First-principles data

Crystal  Space group  Case  Method  Remark  Result
tetragonal Cd₈SeTe₇  P-42m  -  PET-MAD-S 1.6 (machine-learned potential)  -  formation energy from the elements -0.60 eV per atom
tetragonal AlBaCd  I4/mmm  -  PET-OMAD-S (machine-learned potential)  -  C44 12.15 GPa; Poisson's ratio ν_H in the Hill approximation 0.241; longitudinal wave velocity of the polycrystalline aggregate 3.087 km/s; transverse wave speed c_T in a polycrystalline solid 1.803 km/s; θ_D from the mean sound velocity 191.9 K
monoclinic GaLa₂SbTe₆  Cm  -  optB86b-vdW  doubtful: the gap is so narrow that the bands may be crossed or inverted  calculated E_g 0.12 eV
tetragonal GeLa₄Ru₄Si₃  I4mm  at 1.5 GPa  HSE  -  average DOS within approximately ±0.4 eV of the Fermi level 0.550 states/eV per atom